Computed values

[PBEsol] TaGe (F-43m): electronic density of states near the Fermi level (within about 0.2 eV) = 0.841 states/eV per atom, mean Fermi velocity ⟨v_F⟩ = 3.758 10⁵ m/s